Computed values

Q: What does GGA-PBEsol give for orthorhombic dicobalt nitride (space group #58) ((001) plane strained biaxially by +2.4%, remaining dimensions unchanged)?
A: The average DOS within approximately ±0.2 eV of the Fermi level is 0.918 states/eV per atom, the energy difference ΔE with respect to the unstrained lattice is 18.59 meV atom⁻¹ and the mean in-plane normal stress in the tension-positive convention is 13.17 GPa.

Q: What does r2SCAN-L give for tetragonal Hf₂NiAu (space group #99)?
A: The average DOS within approximately ±0.2 eV of the Fermi level is 0.593 states/eV per atom and the Fermi velocity averaged over the Fermi surface is 3.983 10⁵ m/s.

Q: What does r²SCAN give for D022 NbPd₃ ((110) plane strained biaxially by -1.5%, remaining dimensions unchanged)?
A: The average DOS within approximately ±0.2 eV of the Fermi level is 0.437 states/eV per atom, the Fermi velocity averaged over the Fermi surface is 4.860 10⁵ m/s, the energy difference ΔE with respect to the unstrained lattice is 11.30 meV atom⁻¹ and the mean in-plane normal stress in the tension-positive convention is -8.265 GPa.

Task: estimate the r²SCAN result for ZrTi2Ga4 (space group I4/mmm).
Answer: average DOS within approximately ±0.2 eV of the Fermi level 0.619 states/eV per atom

Q: What does LDA+SOC give for L10 NiFe (space group #123) ((110) in-plane biaxial strain of +1.5%)?
A: The average DOS within approximately ±0.2 eV of the Fermi level is 0.734 states/eV per atom, the largest local spin magnetic moment μ_spin is 2.507 μB and the magnitude of the largest atomic orbital magnetic moment is 0.057 μB.
Experimentally, unstrained Fe0.5Ni0.5 (alloy, Fm-3m) has an ordered moment of 2.54 μB (single crystal, for Fe, 300 K, disordered, neutron scattering).

Q: What does SCAN+rVV10 give for trigonal Ge₂In₂STe₄ (space group #164) (remark: doubtful: the cell isn't fully relaxed)?
A: The average DOS within approximately ±0.2 eV of the Fermi level is 0.157 states/eV per atom.

Task: estimate the r²SCAN result for tetragonal Hf₃Te₂ (space group #139) ((001) in-plane biaxial strain of -0.75%).
Answer: average DOS within approximately ±0.2 eV of the Fermi level 0.401 states/eV per atom

Task: estimate the r²SCAN result for tetragonal CsNaIn₂Si₂ (space group #99).
Answer: average DOS within approximately ±0.2 eV of the Fermi level 0.160 states/eV per atom

Task: estimate the AM05 result for cubic MnRhPtZn (space group #216).
Answer: average DOS within approximately ±0.2 eV of the Fermi level 0.585 states/eV per atom, Fermi velocity averaged over the Fermi surface 2.602 10⁵ m/s, spin polarisation near the Fermi level 62.96 % and largest local spin magnetic moment μ_spin 3.520 μB

Q: What does HSE12s give for hexagonal WPt₅ (space group #189) (at a pressure of 6 GPa)?
A: The average DOS within approximately ±0.2 eV of the Fermi level is 0.800 states/eV per atom.

Q: What does BEEF-vdW give for monoclinic TaNbRuCu (space group #10)?
A: The average DOS within approximately ±0.2 eV of the Fermi level is 0.815 states/eV per atom and the Fermi velocity averaged over the Fermi surface is 4.405 10⁵ m/s.

Task: estimate the HSE result for cubic WTa (space group #227) (using the WMo cell parameters).
Answer: average DOS within approximately ±0.2 eV of the Fermi level 0.589 states/eV per atom